First-principles data

iPrOH adsorbed on bare θ-TaN(0001), ending in Ta, coverage 1.12 × 10¹⁴ cm⁻², molecular state by vdW-DF2 (remark: the surface is metastable, as it has a lower form; at best metastable, as a reacted form is lower in r2SCAN+rVV10) -> shortest bond length between an O atom of the adsorbate and an Ta atom of the surface 2.25 Å